Cr2O3 in P321 / r2SCAN+U / magnetization M 0.0 μB/atom
Ga2MoO6 in C2 / r²SCAN / formation energy -2.0 eV/atom
LaNdMn2As2Te2 in Pmm2 / HSE06 (remark: 4f levels left out) / theoretical bandgap 0.6 eV
Ti2MnCo in Fm-3m, (211) surface / r²SCAN / vacuum work function 3.7 eV
PtHf2S5 in Cmcm / r2SCAN+rVV10 / magnetization M 0.0 μB/atom
SiI4 in I-42m / r²SCAN / modulus of rigidity 2 GPa / E 6 GPa
tetragonal Mo5Si3 in I4/mcm, (101) face / r²SCAN / E_surf 2.4 J/m^2
LiMoCo2B8 in Amm2 / r²SCAN / formation energy -0.2 eV/atom
WRe2C2 in P63/mmc / r²SCAN / bulk modulus B_0 416 GPa
BiCu3SnS4 in P1 / r2SCAN+rVV10 / density ρ 5.73 g/cm^3 / E_hull (compound itself excluded from the hull) 30 meV/atom / cohesive energy per atom 3.77 eV/atom / density of states at the Fermi energy 0.43 per eV per atom
LiGdHfO4 in Pnnm / r²SCAN / formation energy -3.4 eV/atom
Ga7C in P2/m / r²SCAN / magnetization M 0.0 μB/atom
Cd2TeSe in I-42d / HSE06 / theoretical bandgap 1.5 eV
γ-P3N5, without spin polarization / r2SCAN+rVV10 / density ρ 3.66 g/cm^3 / cohesive energy per atom 4.74 eV/atom; vs measured: P3N5 (γ, Imm2): density 3.65 g/cm³
Co2IrO4 in Pbca / r2SCAN+U / magnetization M 0.0 μB/atom
SrBeO2 in P3121, (02-21) face / r²SCAN / E_surf 1.1 J/m^2
NbV2O7 in Pa-3 / r²SCAN / bulk modulus B_0 85 GPa
FeCoAu2 in P4/nmm / r²SCAN / formation energy -0.1 eV/atom
Al2Ge in Immm / r²SCAN / formation energy 0.2 eV/atom
YAu4P2F in P1 / r2SCAN+rVV10 / magnetization M 0.0 μB/atom
TaNb5WBi in Pmm2, (100) face / r²SCAN / E_surf 2.1 J/m^2
LiCa6Ni3O12 in R32, double counting: following, kelvin: 600 / r2SCAN+DMFT at 600 K / spectral weight on magnetic ions normalised to the total at the poorer edge of the DMFT energy gap, assigned 0 if there is no gap or a broad band sets it 0.00 %
Eu3Cu2Se4 in P-1 / HSE06 (remark: the magnetic order is undecided) / largest atomic magnetic moment 6.88 μB / spontaneous magnetization 0.69 T / magnetic energy difference ΔE = E_other − E_FM (lowest-energy other order) -3 meV per magnetic atom
FePo2 in P-3m1 / r2SCAN+rVV10 / average volume per atom 27 Å³/atom
Ir4As3 in Pnma, (011) surface / r²SCAN / vacuum work function 5.1 eV
Al4Si4C7 in R-3m / derived from diffusion Monte Carlo on cohesion (with LDA's fixed nodes) and from the RPA on formation and cohesion (on r2SCAN's orbitals) / RPA underbinding in the cohesive energy 0.35 eV/atom
ZrWO5 in Cc / r2SCAN+rVV10 / average volume per atom 12 Å³/atom
Fe2O3 in P1 / r2SCAN+U / density ρ 5.01 g/cm^3 / E_hull (compound itself excluded from the hull) 77 meV/atom; vs measured: Fe2O3 (hematite, R-3c): density 5.26 g/cm³ (specific gravity)
YCoGe in P4/nmm, double counting: fixed, kelvin: 600 / r2SCAN+DMFT at 600 K with a fixed double counting / spectral weight on magnetic ions normalised to the total at the poorer edge of the DMFT energy gap, assigned 0 if there is no gap or a broad band sets it 0.00 %
Mn2BN in P-6m2 / r2SCAN, at 300 K with vibrations / V(300 K) from r2SCAN with phonon contributions 8.02 Å³/atom
Zn3HfPN5 in Pna21 / r2SCAN+rVV10 / formation energy -0.8 eV/atom
GaTi2SbO8 in P2/m, (10-1) face / r²SCAN / E_surf 1.0 J/m^2